Simulation summary

HSE predicts that a S substitutional neighboring a S substitutional in C (Fd-3m) (lowest formation energy configuration for each q) has a ΔE^f (q = 0, hydrostatic, ΔV/V_0 = -1.5%) of 682 meV, a ΔE^f (q = 0, hydrostatic, ΔV/V_0 = +1.5%) of -667 meV, a change in defect formation energy at -2% biaxial strain in the (001) plane, most favorable orientation, charge state 0 of 1531 meV, a change in defect formation energy at +2% biaxial strain in the (001) plane, most favorable orientation, charge state 0 of -1596 meV, a strain-induced shift in formation energy for the lowest-energy defect orientation, uniaxial stress along [110], -1% strain, q = 0 of 240 meV and a strain-induced shift in formation energy for the lowest-energy defect orientation, uniaxial stress along [110], +1% strain, q = 0 of -552 meV.

HSE predicts that a Zn atom occupying a Ga lattice site neighboring a H interstitial in wurtzite GaN (lowest formation energy configuration for each q) (remark: not checked against measurements) has a ΔE^f (q = 0, hydrostatic, ΔV/V_0 = -1.5%) of 132 meV, a ΔE^f (q = 0, hydrostatic, ΔV/V_0 = +1.5%) of -130 meV, a ΔE_form (-2% biaxial strain, (001) plane, q = 0) of 186 meV, a ΔE_form (+2% biaxial strain, (001) plane, q = 0) of -179 meV, a ΔE_f (q = 0) at -1% strain under uniaxial stress along [100] of 30 meV and a ΔE_f (q = 0) at +1% strain under uniaxial stress along [100] of -32 meV.

HSE gives F on O's site next to a vacancy of O in ZrSiO4 (I41/amd) (in its lowest form at each charge) (remark: not checked against measurements) a formation enthalpy change ΔH_f of the defect (q = -1, E_F = E_VBM) at -1.5% hydrostatic volumetric strain of -8 meV, a formation enthalpy change ΔH_f of the defect (q = -1, E_F = E_VBM) at +1.5% hydrostatic volumetric strain of -11 meV, a formation energy at -2% (001) biaxial strain relative to the unstrained crystal, charge state -1, Fermi level at the valence band maximum of -40 meV, a formation energy at +2% (001) biaxial strain relative to the unstrained crystal, charge state -1, Fermi level at the valence band maximum of -107 meV, a change in defect formation energy at -1% strain under uniaxial stress along [100] for charge state -1, most favorable orientation, Fermi level at the VBM of -21 meV and a change in defect formation energy at +1% strain under uniaxial stress along [100] for charge state -1, most favorable orientation, Fermi level at the VBM of -32 meV.

HSE predicts that a F atom occupying an O lattice site neighboring a N atom occupying an O lattice site in HfSiO4 (I4_1/amd) (lowest formation energy configuration for each q) (remark: the supercell may bias an open shell's anisotropy; not checked against measurements) has a formation enthalpy change ΔH_f of the defect (q = +1, E_F = E_VBM) at -1.5% hydrostatic volumetric strain of 85 meV, a formation enthalpy change ΔH_f of the defect (q = +1, E_F = E_VBM) at +1.5% hydrostatic volumetric strain of -83 meV, a formation energy at -2% (001) biaxial strain relative to the unstrained crystal, charge state +1, Fermi level at the valence band maximum of 146 meV, a formation energy at +2% (001) biaxial strain relative to the unstrained crystal, charge state +1, Fermi level at the valence band maximum of -123 meV, a change in defect formation energy at -1% strain under uniaxial stress along [100] for charge state +1, most favorable orientation, Fermi level at the VBM of -27 meV and a change in defect formation energy at +1% strain under uniaxial stress along [100] for charge state +1, most favorable orientation, Fermi level at the VBM of -93 meV.

HSE predicts that W on Si's site in zinc-blende SiGe (F-43m) (an ordered alloy, in its lowest form at each charge) (remark: not checked against measurements) has a ΔE^f (q = 0, hydrostatic, ΔV/V_0 = -1.5%) of 60 meV, a ΔE^f (q = 0, hydrostatic, ΔV/V_0 = +1.5%) of -58 meV, a change in defect formation energy at -2% biaxial strain in the (001) plane, most favorable orientation, charge state 0 of 85 meV, a change in defect formation energy at +2% biaxial strain in the (001) plane, most favorable orientation, charge state 0 of -113 meV, a strain-induced shift in formation energy for the lowest-energy defect orientation, uniaxial stress along [110], -1% strain, q = 0 of 22 meV and a strain-induced shift in formation energy for the lowest-energy defect orientation, uniaxial stress along [110], +1% strain, q = 0 of -27 meV.

HSE predicts that In on Hf's site next to Ti on Hf's site in monoclinic HfO2 (P21/c) (in its lowest form at each charge) (remark: not checked against measurements) has a formation enthalpy change ΔH_f of the defect (q = -1, E_F = E_VBM) at -1.5% hydrostatic volumetric strain of -14 meV, a formation enthalpy change ΔH_f of the defect (q = -1, E_F = E_VBM) at +1.5% hydrostatic volumetric strain of 22 meV, a formation energy at -2% (001) biaxial strain relative to the unstrained crystal, charge state -1, Fermi level at the valence band maximum of -95 meV, a formation energy at +2% (001) biaxial strain relative to the unstrained crystal, charge state -1, Fermi level at the valence band maximum of 59 meV, a formation energy change ΔE_form at the VBM for defect charge -1 (uniaxial stress ∥ [100], -1% strain) of 29 meV and a formation energy change ΔE_form at the VBM for defect charge -1 (uniaxial stress ∥ [100], +1% strain) of -28 meV.

HSE gives Sc on Al's site next to interstitial N in wurtzite AlN (P63mc) (in its lowest form at each charge) (remark: not checked against measurements) a formation enthalpy change ΔH_f of the defect (q = +1, E_F = E_VBM) at -1.5% hydrostatic volumetric strain of 354 meV, a formation enthalpy change ΔH_f of the defect (q = +1, E_F = E_VBM) at +1.5% hydrostatic volumetric strain of -344 meV, a formation energy at -2% (001) biaxial strain relative to the unstrained crystal, charge state +1, Fermi level at the valence band maximum of 819 meV, a formation energy at +2% (001) biaxial strain relative to the unstrained crystal, charge state +1, Fermi level at the valence band maximum of -770 meV, a change in defect formation energy at -1% strain under uniaxial stress along [100] for charge state +1, most favorable orientation, Fermi level at the VBM of 65 meV and a change in defect formation energy at +1% strain under uniaxial stress along [100] for charge state +1, most favorable orientation, Fermi level at the VBM of -174 meV.

HSE gives an Al atom occupying an Y lattice site neighboring a Si atom occupying an Y lattice site in cubic Y2O3 (Ia-3) (lowest formation energy configuration for each q) (remark: not checked against measurements) a formation enthalpy change ΔH_f of the defect (q = -1, E_F = E_VBM) at -1.5% hydrostatic volumetric strain of -123 meV, a formation enthalpy change ΔH_f of the defect (q = -1, E_F = E_VBM) at +1.5% hydrostatic volumetric strain of 99 meV, a change in defect formation energy at -2% biaxial strain in the (001) plane, most favorable orientation, charge state -1, Fermi level at the VBM of -310 meV, a change in defect formation energy at +2% biaxial strain in the (001) plane, most favorable orientation, charge state -1, Fermi level at the VBM of -10 meV, a change in defect formation energy at -1% strain under uniaxial stress along [110] for charge state -1, most favorable orientation, Fermi level at the VBM of -82 meV and a change in defect formation energy at +1% strain under uniaxial stress along [110] for charge state -1, most favorable orientation, Fermi level at the VBM of -17 meV.